First-principles data

TASK gives monoclinic Ni3 Sn4 (#12) (remark: not checked against measurements) a product of resistivity and mean free path along the a axis, (ρλ)_xx, constant-λ model of 20.8 ×10⁻¹⁶ Ω m², a ρλ product (constant mean free path), yy, along b of 10.4 ×10⁻¹⁶ Ω m², a ρ·λ along zz, constant mean free path of 17.2 ×10⁻¹⁶ Ω m², a resistivity–mean free path product ρλ, xz component, constant-λ approximation of 4.88 ×10⁻¹⁶ Ω m² and a product of bulk resistivity and electron mean free path, averaged over current directions, with constant mean free path of 14.3 ×10⁻¹⁶ Ω m².